Calculated properties

[DFT (PBEsol)] rhombohedral Ti4NbN5 (space group R-3m): formation energy from the elements = -1.81 eV per atom
[DFT (PBEsol)] cubic K2PbCuBr6 (space group Fm-3m): formation energy from the elements = -1.15 eV per atom
[SevenNet-0 (machine-learned potential)] orthorhombic zinc metasilicate (space group Ibam), started as Ibam: formation energy from the elements = -2.28 eV per atom [observed: ZnSiO3 (phase not stated): formation enthalpy = -294.6 kcal/mol (298 K)]
[DFT (PBE)] PdAg2Cu3Sn2 (space group Pm): formation energy from the elements = -0.06 eV per atom
[r2SCAN meta-GGA] monoclinic Cs2PNO6 (space group Pm) (remark: doubtful: it includes the strain energy of another functional's geometry): formation energy from the elements = -1.64 eV per atom
[DFT (PBE)] hexagonal cobalt(II) telluride (space group P6_3/mmc) (remark: doubtful): formation energy from the elements = 0.03 eV per atom [observed: formation enthalpy = -38 kJ/mol (298 K)]
[PET-OMat-S (machine-learned potential)] hexagonal WVP2I2 (space group P-6m2) (remark: doubtful: it includes the strain energy of another functional's geometry): formation energy from the elements = 0.26 eV per atom
[SevenNet-0 (machine-learned potential)] Al6P5As (space group P3m1): formation energy from the elements = -0.62 eV per atom
[DFT-LDA] monoclinic ScAl3N4 (space group Pm) (remark: doubtful: it includes the strain energy of another functional's geometry): formation energy from the elements = -1.70 eV per atom
[DFT (PBEsol)] orthorhombic PbSi3C4 (space group Amm2): formation energy from the elements = 0.33 eV per atom
[DFT (PBEsol)] trigonal La2YLuO6 (space group P3m1): formation energy from the elements = -3.56 eV per atom
[DFT (PBE)] orthorhombic TiTaAl4 (space group Imma) (remark: doubtful: it includes the strain energy of another functional's geometry): formation energy from the elements = -0.33 eV per atom